Task: estimate the r2SCAN with the gap of HSE06, with independent particles result for Re₆Cu₄Te₃S₈ [R3̄c, rhombohedral].
Answer: highest principal refractive index at 1310 nm 3.31